Calculated properties

clean platinum (111) surface, tetrakis(dimethylamido)hafnium adsorbed on a full inhibitor layer of acetylacetone (enol) (bound by Hacac → C5H7O2* + ½ H2; 2.4 per nm²), less one molecule per cell,, 1.67 nm² surface unit cell; r²SCAN+rVV10; shortest adsorbate–surface H–Pt distance (H of the adsorbate, Pt of the surface): 2.07 angstrom; Hf height of the precursor above the pristine layer's top heavy atom: 1.7 angstrom; Bader charge of the adsorbate: 0.20 e